First-principles data

According to DFT-r2SCAN, interstitial F at the metastable form of the coincidence interface of RuAl(110) with O-terminated α-quartz SiO2(0001) (preferred interstitial site, one solute in every 1.26 nm², 10:6 surface cells coincident, 0° twist, SiO2 lattice strained by 1.1% and -1%) (remark: not checked against measurements; an idealized interface, with no sites tried inside the SiO2; the partner has distorted; the clean interface may be only metastable; may not be fully relaxed; the host has moments that may be an artifact; the interface was relaxed in a higher electronic state) has an energy change on segregation from an interstitial site in bulk RuAl (negative if energetically favourable) of -5.26 eV.
At the DFT-PBEsol level, interstitial O at the Σ3 (111)[1-10] symmetric tilt grain boundary in CsCl-type RuAl (one solute atom per 0.62 nm²) (remark: not checked against measurements) shows a segregation energy at the most stable site, relative to an interstitial site in bulk RuAl (negative = favourable) of -0.88 eV.
At the DFT-r2SCAN level, interstitial H segregated to the RuAl(110)/TiN(111) interface with Ti termination of the TiN (one impurity atom per 1.64 nm², near-coincidence match of 13:21 surface cells, in-plane rotation 11.3°, misfit accommodated by straining TiN 1.7% and -1.2%) (remark: not checked against measurements; an idealized interface, with no sites tried inside the TiN) shows a segregation energy at the most stable site, relative to an interstitial site in bulk RuAl (negative = favourable) of -0.63 eV.
At the DFT-r2SCAN level, interstitial C segregated to the RuAl(110)/3C-SiC(111) interface with Si termination of the SiC (one impurity atom per 1.64 nm², near-coincidence match of 13:20 surface cells, in-plane rotation 16.1°, misfit accommodated by straining SiC 0.8% and -1.3%) (remark: not checked against measurements; an idealized interface, with no sites tried inside the SiC; the host has moments that may be an artifact) shows a segregation energy at the most stable site, relative to an interstitial site in bulk RuAl (negative = favourable) of -0.17 eV.